Computed values

At the PET-MAD-S 1.6+D3(BJ) (machine-learned potential) level, Ga<sub>2</sub>In<sub>2</sub>LuN<sub>5</sub> (space group Imm2, No. 44) shows a lowest optical phonon at the zone centre (negative if imaginary) of 75.64 cm⁻¹, a mean lattice thermal conductivity at 300 K of 44.38 W/(m K) and a mean lattice thermal conductivity at 300 K with a single isotope of each element of 45.85 W/(m K).

According to DFT (PBEsol), MgLi2SiTe4 (space group I-42m) (+1% uniaxial strain along [100]) has a static permittivity of 8.6.

At the DFT (PBEsol) level, LaTlSTe (space group R3m, No. 160) shows an elastic Debye temperature of 172.4 K.

According to hybrid DFT (HSE06), AlTiSb (space group P4/nmm, No. 129) (in the unit cell of TiGaSb) has a density of states within about 0.2 eV of the Fermi level of 0.658 states/eV per atom.

At the DFT (r2SCAN) level, ZnMg<sub>2</sub>Te<sub>3</sub> (space group P6<sub>3</sub>/mcm, No. 193) shows an energy of formation of -0.81 eV/atom.

At the PET-MAD-S 1.6 (machine-learned potential) level, Ca<sub>3</sub>AlGa<sub>2</sub>Si<sub>2</sub>NbO<sub>14</sub> (space group C2, No. 5) shows a volume of 12.2 Å³/atom.

At the DFT (r2SCAN) level, InZnZrHf (space group I4/mmm, No. 139) (at p = 15 GPa) shows a lowest optical phonon at the zone centre (negative if imaginary) of 75.50 cm⁻¹.

At the DFT (LDA) level, Al<sub>3</sub>P<sub>2</sub>As (space group I-4m2, No. 119) ((001)-plane biaxial strain: +1%) shows a calculated smallest direct gap of 1.720 eV.

According to WC, NiTaSi (space group F-43m, No. 216) has a density of states within about 0.2 eV of the Fermi level of 0.742 states/eV per atom and a mean Fermi velocity of 3.815 10⁵ m/s.

At the DFT (PBEsol) level, RhRu (space group Pm-3m) (on the lattice of RhAl) shows a density of states within about 0.2 eV of the Fermi level of 2.055 states/eV per atom and a mean Fermi velocity of 3.116 10⁵ m/s.

According to DFT (r2SCAN), RuLaBa<sub>2</sub>O<sub>6</sub> (space group P-1, No. 2) ((100)-plane biaxial strain: -0.5%) (remark: not the ground state; without LO-TO splitting) has a top optical phonon of 744 cm-1.

At the rVV10 level, InZr<sub>3</sub>N (space group Pm-3m, No. 221) (remark: without LO-TO splitting) shows a top optical phonon of 481 cm-1.